Computed values

isolated Cu adatom on W(110) with 25% Ge in the top layer
functional: r2SCAN+rVV10
remark: this method missed its lab check on metal adatoms; the added element's arrangement is assumed
atomic adsorption energy with respect to the isolated atom (negative means binding): -3.626 eV